| Formula | Symmetry | Method | Calculated least direct gap [eV] |
|---|---|---|---|
| Hg₂P₂O₇·2H₂O | P1̄ | r2SCAN+rVV10 | 2.59 |
| LuMgF₅ | P2₁2₁2₁ | DFT-HSE06 | 9.17 |